Crystal  System  Method  Remark  Common logarithm of the fraction of sites occupied by the intact molecule at equilibrium at 250 °C, disregarding reactions
OH-terminated amorphous HfO₂ (6.7 OH nm⁻²)  GaCl3 adsorbed on a full inhibitor layer of aniline (bound by aniline + OH* → C6H6N* + H2O; 4.2 per nm²), less one molecule per cell,, cell footprint 1.19 nm², gas pressure set to 10 Pa  transition-state theory on HSE06-D3(BJ)//r2SCAN+rVV10  not checked against measurements; one patch of a glass that a learned potential made; with estimated vibrations  -1.9
clean (110) facet of W  (cyclopentadienyl)tris(dimethylamido)hafnium adsorbed on a full inhibitor layer of (dimethylamino)dimethyl(octyl)silane (bound by SiMe2(nOct)(NMe2) → SiC11H26N* + CH3*; 1.3 per nm²), less one molecule per cell,, cell footprint 1.48 nm², gas pressure set to 10 Pa  transition-state theory on r2SCAN+rVV10  not checked against measurements; the inhibitors move aside, over an unknown barrier; with estimated vibrations  0.0
clean (111) facet of Cu  dicarbonyl(cyclopentadienyl)cobalt adsorbed on a full inhibitor layer of acetic acid (bound by AcOH → C2H3O2* + ½ H2; 6.7 per nm²), less one molecule per cell,, cell footprint 1.48 nm², gas pressure set to 10 Pa  transition-state theory on r2SCAN+rVV10  not checked against measurements; with estimated vibrations  -7.4
amorphous SiO2 with 4.1 OH per nm²  H2 adsorbed on a full inhibitor layer of (dimethylamino)dimethyl(octyl)silane (bound by SiMe2(nOct)(NMe2) + H* → SiC10H23* + C2H7N; 2.8 per nm²), 1.45 nm² cell, gas at 10 Pa  transition-state theory on r2SCAN+rVV10  this method missed its lab check on layers' densities and losses; one patch of a glass that a learned potential made; the reference surface relaxed to a lower form; the slab has a lower form  -8.8
Ru(0001), with a full layer of H in fcc hollows  MoF6 adsorbed, 1.01 nm² cell, gas at 10 Pa  transition-state theory on optB88-vdW//r2SCAN+rVV10  not checked against measurements; a structure isn't fully relaxed; another reaction may be faster  -5.8
bare TiN(100)  tricarbonyl(cycloheptatriene)molybdenum adsorbed on a full inhibitor layer of ethanol (bound by EtOH → C2H5O* + ½ H2; 6.7 per nm²), 1.78 nm² cell, gas at 10 Pa  transition-state theory on r2SCAN+rVV10  not checked against measurements; its electronic state is in doubt; with estimated vibrations  -10.2